{"formula": "(0001)-oriented ruthenium with 5.3 × 10¹⁴ hydrogen atoms/cm² added to its bare surface", "case": "recoil ejection of H from the surface, one trajectory with 3.034 eV imparted along the outward normal to the topmost atom, H, held to the surface by 3 H-Ru bonds, 0.76 nm² surface cell at 0 K", "xc": "r2SCAN molecular dynamics", "H restoring force (t = 2.3 fs) [eV/Å]": 1.80, "H restoring force (t = 5.06 fs) [eV/Å]": 2.03, "H restoring force (t = 9.04 fs) [eV/Å]": 0.99, "H restoring force (t = 14.02 fs) [eV/Å]": 0.42}